Simulation summary

Within DFT (PBE), rhombohedral magnesium rhenium arsenide MgReAs$_2$ (R3m) is found to have a mass per unit volume of 6.167 g/cc, a ⟨d$_{NN}$⟩ of 2.440 Å, a cell length a of 4.139 Å, a c-axis length of 19.62 Å and a ⟨d$_{NN}$⟩ (Re site, 4-fold coordination) of 2.402 Å.
Within DFT (PBE), B1 AlN (-3% equibiaxial strain in (001)) is found to have a mass per unit volume of 4.185 g/cc, a ⟨d$_{NN}$⟩ of 1.974 Å, a minimum first-shell distance around N of 1.974 Å, a longest center-to-vertex distance in the N coordination polyhedron of 2.088 Å and a (001) out-of-plane strain of 2.613 %. When unstrained AlN (hexagonal, P63mc) is measured, the density is 3.25 g/cm³ (293 K).
tetragonal NbCo$_2$Al intermetallic (P4/mmm) was studied in DFT (PBEsol), where its mass per unit volume equals 7.716 g/cc, its ⟨d$_{NN}$⟩ equals 2.552 Å, its cell length a equals 4.200 Å, its c-axis length equals 2.900 Å and its ⟨d$_{NN}$⟩ (Nb site, 8-fold coordination) equals 2.552 Å.
Within DFT (PBEsol), tetragonal ruthenium zirconium nitride Ru$_2$ZrN$_3$ (I4/mmm) is found to have a mass per unit volume of 9.001 g/cc, a ⟨d$_{NN}$⟩ of 2.086 Å, a cell length a of 3.052 Å and a ⟨d$_{NN}$⟩ (Ru site, 6-fold coordination) of 2.152 Å.
monoclinic LaY$_3$Al$_8$ intermetallic (C2/m) was studied in DFT (PBE), where its mass per unit volume equals 4.120 g/cc, its ⟨d$_{NN}$⟩ equals 2.936 Å, its cell length a equals 11.20 Å, its b equals 11.25 Å, its c-axis length equals 9.698 Å and its conventional unit-cell parameter β equals 125.0 degrees.
rhombohedral NaBiSeTe (R3m) was studied in DFT (PBEsol), where its mass per unit volume equals 6.245 g/cc, its ⟨d$_{NN}$⟩ equals 3.009 Å, its cell length a equals 4.298 Å, its c-axis length equals 21.86 Å and its ⟨d$_{NN}$⟩ (Bi site, 6-fold coordination) equals 3.032 Å.
Within DFT (PBEsol), Ni4MgGe (P-6m2) is found to have a mass per unit volume of 7.823 g/cc, a ⟨d$_{NN}$⟩ of 2.375 Å, a cell length a of 4.046 Å, a c-axis length of 4.968 Å and a ⟨d$_{NN}$⟩ (Mg site, 11-fold coordination) of 2.535 Å.
Within r2SCAN meta-GGA, monoclinic WCO (C2/m) is found to have a mass per unit volume of 12.38 g/cc, a ⟨d$_{NN}$⟩ of 1.897 Å, a cell length a of 7.787 Å, a b of 2.893 Å, a c-axis length of 5.755 Å and a conventional unit-cell parameter β of 118.7 degrees.
Within DFT-LDA, HfWCN (Pmn21) is found to have a mass per unit volume of 14.87 g/cc, a ⟨d$_{NN}$⟩ of 2.171 Å, a cell length a of 2.930 Å, a b of 5.715 Å, a c-axis length of 5.179 Å and a ⟨d$_{NN}$⟩ (Hf site, 6-fold coordination) of 2.245 Å.
Within DFT (PBEsol), trigonal V$_2$HfCN$_2$ (P3m1) is found to have a mass per unit volume of 9.222 g/cc, a ⟨d$_{NN}$⟩ of 2.096 Å, a cell length a of 3.031 Å, a c-axis length of 7.254 Å and a ⟨d$_{NN}$⟩ (V site, 6-fold coordination) of 2.087 Å.
trigonal PbHgSeTe (P3m1) was studied in DFT (PBEsol), where its mass per unit volume equals 7.119 g/cc, its ⟨d$_{NN}$⟩ equals 2.811 Å, its cell length a equals 4.380 Å, its c-axis length equals 8.627 Å and its ⟨d$_{NN}$⟩ (Hg site, 4-fold coordination) equals 2.715 Å.
Within DFT (PBEsol), trigonal WAl$_2$NbCo$_8$ intermetallic (P3m1) is found to have a mass per unit volume of 9.543 g/cc, a ⟨d$_{NN}$⟩ of 2.408 Å, a cell length a of 4.624 Å, a c-axis length of 7.537 Å and a ⟨d$_{NN}$⟩ (W site, 16-fold coordination) of 2.731 Å.
rhombohedral calcium magnesium oxide CaMgO$_2$ (R$\bar{3}$m) was studied in DFT (PBE), where its mass per unit volume equals 3.385 g/cc and its ⟨d$_{NN}$⟩ equals 2.244 Å.
cubic perovskite CsCaCl$_3$ (Pm$\bar{3}$m) (+1.5% equibiaxial strain in (110)) was studied in DFT (PBE), where its mass per unit volume equals 2.790 g/cc, its ⟨d$_{NN}$⟩ equals 2.962 Å, its minimum first-shell distance around Ca equals 2.738 Å, its longest center-to-vertex distance in the Ca coordination polyhedron equals 2.773 Å and its (110) out-of-plane strain equals -1.114 %. As measured, unstrained CsCaCl3 (Pm-3m) has a density of 2.9 g/cm³.
Within r2SCAN meta-GGA, TiWZrC2 (R3m) is found to have a mass per unit volume of 8.983 g/cc, a ⟨d$_{NN}$⟩ of 2.166 Å, a cell length a of 3.136 Å, a c-axis length of 22.59 Å and a ⟨d$_{NN}$⟩ (Zr site, 6-fold coordination) of 2.325 Å.
trigonal ordered Ti$_{0.5}$Zr$_{0.5}$Se$_2$ (P$\bar{3}$m1) was studied in rev-vdW-DF2, where its mass per unit volume equals 5.442 g/cc, its ⟨d$_{NN}$⟩ equals 2.629 Å, its cell length a equals 3.649 Å, its c-axis length equals 24.07 Å and its ⟨d$_{NN}$⟩ (Ti site, 6-fold coordination) equals 2.583 Å.